Simulation summary

DD-r2SCAN predicts that S on As's site next to interstitial H in zinc-blende GaAs in F-43m (net spin 0 μB at charge +2 and 1 μB at charge +1, in a metastable form at charge +1) (remark: one charge is never the lowest (negative U); the pair isn't bound at some charges) has a mass-weighted displacement ΔQ between the charge states (+2/+1) of 2.94 amu^½ Å and a largest displacement of an atom between the charge states (+2/+1) of 0.21 Å. HSE06 gives Sb replacing N in wurtzite aluminium nitride (μ_tot(q = +6) = 0 μB, μ_tot(q = +5) = 1 μB) (remark: one charge is never the lowest (negative U); an unsure charge correction) a mass-weighted displacement ΔQ between the charge states (+6/+5) of 2.87 amu^½ Å and a largest displacement of an atom between the charge states (+6/+5) of 0.22 Å. HISS gives a complex of Ti replacing Hf and Li at an interstitial site in m-hafnium dioxide (μ_tot(q = 0) = 1 μB, μ_tot(q = -1) = 2 μB) a mass-weighted displacement ΔQ between the charge states (0/-1) of 1.60 amu^½ Å and a largest displacement of an atom between the charge states (0/-1) of 0.18 Å. r²SCAN gives a complex of B replacing C and the Si vacancy in 4H-carborundum (on the C h site and the Si h site, net spin polarization 0 μB in the +1 charge state and 1 μB in the 0 charge state) (remark: one charge is never the lowest (negative U); the same atoms are lower as another defect; the spin is unsure; it has rearranged away from the named sites) a mass-weighted displacement ΔQ between the charge states (+1/0) of 1.60 amu^½ Å and a largest displacement of an atom between the charge states (+1/0) of 0.18 Å. DD-r2SCAN gives a complex of the Ga vacancy and H at an interstitial site in monoclinic gallia (4-fold O-coordinated Ga site, mean distance 1.84 Å, total magnetic moment 1 μB for q = +1 and 2 μB for q = 0, metastable configuration for q = +1) (remark: may be a broken-symmetry spin state; one charge is never the lowest (negative U); the spin is unsure) a mass-weighted displacement ΔQ between the charge states (+1/0) of 2.52 amu^½ Å and a largest displacement of an atom between the charge states (+1/0) of 0.19 Å. HISS gives F replacing O in tetragonal zirconium orthosilicate (ZrSiO₄) in I4₁/amd (total magnetic moment 1 μB for q = 0 and 0 μB for q = -1, metastable configuration at q = 0) (remark: one charge is never the lowest (negative U)) a mass-weighted displacement ΔQ between the charge states (0/-1) of 2.27 amu^½ Å and a largest displacement of an atom between the charge states (0/-1) of 0.19 Å. DD-r2SCAN gives Ta replacing Hf in hafnium zirconate (HfZrO₄) in Pc (μ_tot(q = +1) = 0 μB, μ_tot(q = 0) = 1 μB) a mass-weighted displacement ΔQ between the charge states (+1/0) of 1.58 amu^½ Å and a largest displacement of an atom between the charge states (+1/0) of 0.11 Å. DD-r2SCAN predicts that H at an interstitial site in hexagonal boron nitride (μ_tot(q = 0) = 1 μB, μ_tot(q = -1) = 0 μB) (remark: one charge is never the lowest (negative U)) has a mass-weighted displacement ΔQ between the charge states (0/-1) of 1.54 amu^½ Å and a largest displacement of an atom between the charge states (0/-1) of 0.21 Å.